Within HSE06, O-site C in t-ZrO$_2$ is found to have a d$_{min}$(C–O), q = +6 of 1.27 angstrom, a C displacement from the ideal lattice site, charge state +6 of 1.86 angstrom, a d$_{min}$(C–Zr), q = -2 of 2.06 angstrom and a C displacement from the ideal lattice site, charge state -2 of 0.17 angstrom.